DFT results

crystal & space group & method & remark & result \\
\hline
D022 NbAl3 & I4/mmm & r2SCAN meta-GGA & - & ΔE$_f$ -0.48 eV/atom \\
Si/Si$_{1-x}$Ge$_x$ (x = 0.125) heterostructure grown on Si$_{0.75}$Ge$_{0.25}$(110) & - & HSE06 with spin–orbit coupling & - & electron barrier from the first layer into the second layer 0.0664 eV; hole barrier from the first layer into the second layer -0.0675 eV; calculated band gap E$_g$ of the first layer 1.05 eV; calculated band gap E$_g$ of the second layer 1.05 eV \\
Fm-3m LiH(100) on R-3m LiCoO2(0001), fit 2 & - & r²SCAN+rVV10 with HSE06 band edges & - & hole barrier from the film into the substrate 1.66 eV; electron barrier from the substrate into the film 1.37 eV \\
36H-carborundum & - & r2SCAN meta-GGA & - & ε$_{misfit}$ on GaN(0001) (best match with symmetry retained) 3.4 %; minimal coincident interface area (MCIA) with GaN(0001) at 2% tolerance 105 Å²; epitaxial strain on GaN(0001) (best simple symmetry-preserving lattice match) 3.4 %; ε$_{misfit}$ on GaN(0001) (best simple lattice match) 3.4 % \\
CuBr(111)A/Zn$_3$Mo$_2$O$_9$(001) & - & r²SCAN+rVV10 & - & work of separation 0.652 J/m^2; d$_{min}$ (film–substrate) 1.91 Å; interface dipole potential -0.167 eV \\
ZnSe(100)/SrS$_2$(112) interface & - & r²SCAN+rVV10 with HSE06 band edges & - & hole barrier from the film into the substrate -0.346 eV; electron barrier from the substrate into the film -0.380 eV \\
BiOBr(001)/tetragonal ZrO$_2$(001) & - & r²SCAN+rVV10 & - & work of separation 0.218 J/m^2; d$_{min}$ (film–substrate) 3.05 Å; interface dipole potential -0.0698 eV \\
B$_2$Hf$_3$N$_2$ & P6$_3$/mmc & r2SCAN meta-GGA & - & volume per atom 10.9 Å3/atom \\
cubic antiperovskite Ca$_3$OSn & - & r2SCAN meta-GGA & - & G 52 GPa; modulus of elasticity in tension 121 GPa \\
In$_x$Ga$_{1-x}$N (x = 0.125)/GaN heterostructure grown on GaN(0001) & - & HSE06 with spin–orbit coupling & this method failed a lab check: barrier for holes & hole barrier from the first layer into the second layer 0.137 eV \\
Pt$_3$Ti in contact with amorphous ZrO$_2$ & - & r²SCAN with HSE06 band edges & a learned potential made the glass; doubtful & Φ$_{Bp}$ 3.25 eV \\
bcc W(110)/tetragonal HfO$_2$(001), lattice match 3 & - & r²SCAN+rVV10 & this method failed a lab check: work of separation & work of separation 2.16 J/m^2 \\
SiH/ZrSeS heterobilayer & - & r²SCAN+rVV10 & - & interfacial binding energy (E$_b$) 8.58 meV Å⁻²; interlayer distance d 2.67 Å; interface dipole energy -0.0224 eV \\
amorphous SiO2/HfO2 with an oxide layer of 75% La and 25% Cs & - & r2SCAN meta-GGA & a learned potential made the glass & change in threshold voltage -0.887 V; extra thickness 3.19 Å; energy per cation relative to the crystalline oxide -0.824 eV \\
P63/mmc NbSe2(0001) on C2/m TaAs2(20-1) & - & r²SCAN+rVV10 & - & work of separation 0.610 J/m^2; d$_{min}$ (film–substrate) 2.64 Å; ΔΦ (film relative to the substrate) 0.536 eV \\
Fm-3m AgCl(100) on Fm-3m CaO(100) & - & r²SCAN+rVV10 with HSE06 band edges & - & hole barrier from the film into the substrate -0.260 eV; electron barrier from the substrate into the film -3.21 eV \\
YNi$_2$(111)/LiCl(100) interface, lattice match 2 & - & r²SCAN+rVV10 with HSE06 band edges & this method failed a lab check: a barrier's change between two metals on one substrate & Φ$_{Bn}$ 2.58 eV; Φ$_{Bp}$ 5.31 eV \\
NaF(100)/Si$_2$N$_2$O(110) interface & - & r²SCAN+rVV10 with HSE06 band edges & - & hole barrier from the film into the substrate -3.07 eV; electron barrier from the substrate into the film -0.885 eV \\
Cd in contact with amorphous SiO$_2$ & - & r2SCAN meta-GGA & a learned potential made the glass & effective work function (EWF) 3.81 eV; electrode work function (WF) after interface cleavage 3.89 eV; unrelaxed work of adhesion 0.148 J/m^2 \\
I4/mmm XeF2(101) on P-4m2 Ga2AsP(100) [zincblende (110)] & - & r²SCAN+rVV10 with HSE06 band edges & - & hole barrier from the film into the substrate -2.49 eV; electron barrier from the substrate into the film -0.369 eV \\
bcc W(110)/AlInP$_2$(112) [zincblende (110)] & - & r²SCAN+rVV10 & this method failed a lab check: work of separation & work of separation 3.14 J/m^2 \\
CaSe(100)/BaMg$_2$Bi$_2$(0001) interface & - & r²SCAN+rVV10 with HSE06 band edges & - & hole barrier from the film into the substrate -2.06 eV; electron barrier from the substrate into the film 0.217 eV \\
In$_x$Ga$_{1-x}$As (x = 0.5625)/In$_{0.1875}$Ga$_{0.8125}$As$_{0.625}$Sb$_{0.375}$ heterostructure grown on InP(001) & - & HSE06 with spin–orbit coupling & - & electron barrier from the first layer into the second layer 0.303 eV; hole barrier from the first layer into the second layer -0.353 eV; calculated band gap E$_g$ of the first layer 0.601 eV; calculated band gap E$_g$ of the second layer 0.552 eV \\
CNTa$_4$ & P-3m1 & r²SCAN+rVV10 & - & volume per atom 13.5 Å3/atom \\
In$_{0.1875}$Ga$_{0.8125}$As$_{0.3125}$Sb$_{0.6875}$/In$_{0.4375}$Al$_{0.5625}$As$_{0.625}$Sb$_{0.375}$ heterostructure grown on InAs(001) & - & HSE06 with spin–orbit coupling & - & electron barrier from the first layer into the second layer 0.297 eV; hole barrier from the first layer into the second layer 0.418 eV; calculated band gap E$_g$ of the first layer 0.340 eV; calculated band gap E$_g$ of the second layer 1.06 eV \\
NaCl-type scandium monoarsenide & - & r²SCAN+rVV10 & - & magnetization M 0.00 μB/atom \\
Co(0001)/zircon-structured HfSiO$_4$(100) interface & - & r²SCAN+rVV10 & this method failed a lab check: a work of adhesion's change between two substrates & work of separation 1.01 J/m^2; work of adhesion W$_{ad}$ (at most 2γ_metal) 1.01 J/m^2; θ$_c$ 127 degrees \\
Ta$_2$AlC(0001)/hexagonal GaN(0001)B interface, lattice match 3 & - & r²SCAN+rVV10 with HSE06 band edges & this method failed a lab check: a barrier's change between two metals on one substrate & Φ$_{Bn}$ 0.188 eV; Φ$_{Bp}$ 3.01 eV \\
Fddd TiGe2(010) on Fm-3m SrO(100) & - & r²SCAN+rVV10 & - & d$_{min}$ (film–substrate) 1.92 Å; interface dipole potential 2.15 eV \\
Sr(BF$_4$)$_2$ (strontium tetrafluoroborate) & P-4n2 & G0W0 from r²SCAN (with r²SCAN's spin-orbit coupling added) & - & calculated min. direct gap (G0W0, incl. SOC) 13.74 eV; lowest direct bandgap relative to the fundamental bandgap (one-shot GW with spin-orbit interaction) 0.06 eV \\
P42/nmc ZrO2(001) on Fd-3m C(100) & - & r²SCAN+rVV10 with HSE06 band edges & - & hole barrier from the film into the substrate -3.83 eV; electron barrier from the substrate into the film -3.44 eV \\
TiN(100)/Fe$_3$Al(100) & - & r²SCAN+rVV10 & - & work of separation 3.95 J/m^2; d$_{min}$ (film–substrate) 1.94 Å; ΔΦ (film relative to the substrate) -1.37 eV \\